{"compound": "La3PbC", "space_group": "R-3m", "system": "Bi substituting for Pb, 1 in 7", "method": "HSE06", "remark": "doubtful: it includes the strain energy of another functional's geometry", "energy of substitution [eV]": -0.3}
{"compound": "Mg6PtIn2", "space_group": "P31m", "system": "Co substituting for Pt, 1 in 6", "method": "r²SCAN", "energy of substitution [eV]": 3.0}
{"compound": "BaAu3Ge", "space_group": "C2/m", "system": "Sb substituting for Ge, 1 in 6", "method": "r²SCAN", "energy of substitution [eV]": 0.1}
{"compound": "LaScBi2O6", "space_group": "R3", "system": "Sn substituting for Bi (site 2 of 2), 1 in 6", "method": "r²SCAN", "energy of substitution [eV]": -0.1}